First-principles data

Q: What does r²SCAN give for amorphous Si19Ge15Sb12Se54 (remark: a learned potential made the glass)?
A: The zero-frequency dielectric constant is 12.3.

Q: What does r²SCAN give for a-(Zr$_{0.58}$Si$_{0.23}$Ti$_{0.19}$)O$_2$ (remark: a learned potential made the glass)?
A: The zero-frequency dielectric constant is 17.3.

Q: What does r²SCAN give for a-(Zr$_{0.68}$Hf$_{0.17}$Si$_{0.15}$)O$_2$ (remark: a learned potential made the glass)?
A: The zero-frequency dielectric constant is 18.9.

Task: estimate the r²SCAN result for a-Hf$_{15.3}$Zr$_{8.5}$Mg$_{6.8}$Si$_5$O$_{64.4}$ (remark: a learned potential made the glass).
Answer: zero-frequency dielectric constant 16.1

Task: estimate the r²SCAN result for amorphous Zn39Sn31Ga30 oxide (remark: a learned potential made the glass).
Answer: zero-frequency dielectric constant 13.2

Task: estimate the r²SCAN result for a-Si$_{26.8}$Ca$_{12.6}$O$_{49.7}$N$_{10.9}$ (remark: a learned potential made the glass).
Answer: zero-frequency dielectric constant 8.04

Q: What does r²SCAN give for a-Ga$_{18}$In$_{11.5}$Hf$_{5.4}$Sn$_{3.4}$O$_{61.8}$ (remark: a learned potential made the glass)?
A: The zero-frequency dielectric constant is 14.0.

Task: estimate the r²SCAN result for a-Zr$_{16}$Ti$_{10.5}$Hf$_{3.7}$Y$_{3.7}$O$_{66}$ (remark: a learned potential made the glass).
Answer: zero-frequency dielectric constant 22.4

Q: What does r²SCAN give for a-Al$_{8.4}$Hf$_{8.1}$W$_{7.5}$Nb$_{7.1}$O$_{68.9}$ (remark: a learned potential made the glass)?
A: The zero-frequency dielectric constant is 11.7.

Q: What does r²SCAN give for a-ZTO (Zn:Sn = 62:38) (remark: a learned potential made the glass)?
A: The zero-frequency dielectric constant is 14.8.

Task: estimate the r²SCAN result for a-Si$_{27.8}$Zr$_{7.8}$O$_{50.9}$N$_{13.5}$ (remark: a learned potential made the glass).
Answer: zero-frequency dielectric constant 7.79

Task: estimate the r²SCAN result for a-Al$_{15.8}$Zr$_{14.9}$La$_{11.9}$O$_{29.3}$N$_{28.1}$ (remark: a learned potential made the glass).
Answer: zero-frequency dielectric constant 21.5

Q: What does r²SCAN give for a-Sn$_{25.2}$Al$_{9.8}$O$_{65}$ (remark: a learned potential made the glass)?
A: The zero-frequency dielectric constant is 13.1.

Task: estimate the r²SCAN result for a-InSb$_2$Se$_7$ (remark: a learned potential made the glass).
Answer: zero-frequency dielectric constant 23.4

Task: estimate the r²SCAN result for a-Sn$_{25.6}$W$_{4.2}$Ga$_{2.6}$O$_{67.6}$ (remark: a learned potential made the glass).
Answer: zero-frequency dielectric constant 13.3

Task: estimate the r²SCAN result for amorphous Ge31Sb24Se45 (remark: a learned potential made the glass).
Answer: zero-frequency dielectric constant 21.9